DFT results

* α-cristobalite SiO2(101) with 4.9 single silanols per nm², reaction O-H* + GeCl4 → O-GeCl3* + HCl (first ligand exchange), 1.63 nm² cell: HSE06-D3(BJ)//r2SCAN+rVV10 with a ωB97M-V cluster correction (remark: not checked against measurements) E_ads before reaction (negative = bound) -0.50 eV, E_rxn (non-interacting reactants to non-interacting products) -0.14 eV, pre-desorption reaction energy E_rxn (vs. separated reactants) -0.56 eV, energy required to desorb the gaseous product 0.42 eV
* Si(100)-(2×1) passivated with one H per dimer atom (two per dimer), etch step (*Ge)2(*SiH)SiF + HF(g) → (*Ge)2SiF2 + *SiH2 (HF breaking the Si-Si dimer bond; Ge in place of two of the site's Si neighbours), 1.18 nm² supercell: HSE06-D3(BJ)//r2SCAN+rVV10 (remark: not checked against measurements) reactant adsorption energy before reaction (negative means binding) -0.32 eV, energy of the product relative to the separated reactants -1.39 eV